First-principles data

Within PET-OMat-S (machine-learned potential), HfWN2 (P-6) (-2.25% biaxial strain in the (0001) plane, other dimensions held) is found to have an energy relative to the unstrained cell of 26.16 meV/atom and a mean in-plane stress, positive in tension of -16.67 GPa.
Within PET-OMat-S (machine-learned potential), monoclinic La5Si5I3 (C2/m, no. 12) (-3% biaxial strain in the (001) plane) is found to have an energy relative to the unstrained cell of 12.54 meV/atom and a mean in-plane stress, positive in tension of -2.322 GPa.
α-manganese telluride (P6_3/mmc, no. 194) (+0.5% uniaxial strain along [1-100]) was studied in MACE-MPA-0 (machine-learned potential), where its energy relative to the unstrained cell equals 0.084 meV/atom and its uniaxial stress, positive in tension equals 0.225 GPa.
CuPt-ordered Ga2AsSb (R3m) (-2% uniaxial strain along [1-100]) was studied in MACE-MPA-0 (machine-learned potential), where its energy relative to the unstrained cell equals 2.307 meV/atom and its uniaxial stress, positive in tension equals -1.368 GPa.
cubic lead fluoride (+4.5% shear strain between [110] and [001]) was studied in r2SCAN, where its energy relative to the unstrained cell equals 2.513 meV/atom and its shear stress equals 1.035 GPa.
ThCr2Si2-type SrPd2Sb2 (I4/mmm) (+1.5% biaxial strain in the (001) plane) was studied in PET-MAD-S 1.6 (machine-learned potential), where its energy relative to the unstrained cell equals 2.721 meV/atom and its mean in-plane stress, positive in tension equals 1.217 GPa.
Within PBEsol, orthorhombic Fe2PtNi (Cmmm, no. 65) (+1.5% biaxial strain in the (010) plane) (remark: doubtful) is found to have an energy relative to the unstrained cell of 5.601 meV/atom.
Within PBE, wurtzite CdO (P63mc) (+3% biaxial strain in the (11-20) plane) is found to have an energy relative to the unstrained cell of 8.697 meV/atom and a mean in-plane stress, positive in tension of 2.997 GPa.
Within PBE, ScAlO3 (C2/m) (+1.6% biaxial strain in the (001) plane, other dimensions held) is found to have an energy relative to the unstrained cell of 6.640 meV/atom and a mean in-plane stress, positive in tension of 5.596 GPa.
Within PET-OMAD-S (machine-learned potential), PbZnSnSe4 (I-4) (+2% uniaxial strain along [001]) is found to have an energy relative to the unstrained cell of 0.835 meV/atom and a uniaxial stress, positive in tension of 0.461 GPa.
Within r2SCAN, monoclinic Pb2Sn4SSe5 (Cm, no. 8) (-1.5% uniaxial strain along [001]) (remark: doubtful: the cell's symmetry or starting geometry may have kept it from a lower structure) is found to have an energy relative to the unstrained cell of 0.763 meV/atom and a uniaxial stress, positive in tension of -0.416 GPa.
orthorhombic SrHgPBr (Pmm2, no. 25) (-2% uniaxial strain along [010]) was studied in PBE+D3(BJ), where its energy relative to the unstrained cell equals 1.649 meV/atom and its uniaxial stress, positive in tension equals -0.882 GPa.